Crystal	Symmetry	Functional	Result
trigonal RbLiPtCl6	No. 149	r2SCAN+rVV10	electron density of states mass 13 m_e; effective density of conduction states at 300 K 1.2e+21 per cm³; distance to the next conduction band 0.02 eV; hole mass 8.3 m_e; hole density of states mass 13 m_e; effective density of valence states at 300 K 1.1e+21 per cm³
triclinic Ra3Ti3O8	No. 2	r2SCAN+U	electron density of states mass 2.6 m_e; effective density of conduction states at 300 K 1e+20 per cm³; distance to the next conduction band of its spin 0.03 eV; hole mass 1.7 m_e; hole density of states mass 2.5 m_e; effective density of valence states at 300 K 9.9e+19 per cm³
monoclinic BaCd(SO4)2	No. 12	r2SCAN	electron density of states mass 0.59 m_e; effective density of conduction states at 300 K 1.1e+19 per cm³; distance to the next conduction band 1.53 eV; hole mass 4.4 m_e; hole density of states mass 5.4 m_e; effective density of valence states at 300 K 3.2e+20 per cm³
rhombohedral CaLa2MnO6	No. 148	r2SCAN+U	electron density of states mass 4.1 m_e; effective density of conduction states at 300 K 2.1e+20 per cm³; distance to the next conduction band of its spin 0.01 eV; hole mass 2.3 m_e; hole density of states mass 5.2 m_e; effective density of valence states at 300 K 3e+20 per cm³
monoclinic Na3LiTi2Se6	No. 12	r2SCAN	electron density of states mass 7.1 m_e; effective density of conduction states at 300 K 4.7e+20 per cm³; distance to the next conduction band 0.00 eV; hole mass 0.54 m_e; hole density of states mass 0.96 m_e; effective density of valence states at 300 K 2.3e+19 per cm³
trigonal AgMnPuO6	No. 163	r2SCAN	electron density of states mass 16 m_e; effective density of conduction states at 300 K 1.6e+21 per cm³; distance to the next conduction band of its spin 0.00 eV; distance to the conduction bottom of the other spin 0.30 eV; hole mass 1.5 m_e; hole density of states mass 1.6 m_e
triclinic KFe2VCl8	No. 2	r2SCAN+U+rVV10	electron density of states mass 10 m_e; effective density of conduction states at 300 K 8.2e+20 per cm³; distance to the next conduction band of its spin 1.24 eV; hole mass 30 m_e; hole density of states mass 12 m_e; effective density of valence states at 300 K 9.8e+20 per cm³
triclinic C15H13NO3	No. 2	r2SCAN+rVV10	electron density of states mass 5.6 m_e; effective density of conduction states at 300 K 3.3e+20 per cm³; distance to the next conduction band 0.11 eV; hole mass 4.1 m_e; hole density of states mass 4.4 m_e; effective density of valence states at 300 K 2.3e+20 per cm³